DFT results

Formula, Space group, Theory, net magnetization [μ_B/atom]
Pt2TlO3, R-3m, r2SCAN+rVV10, 0.00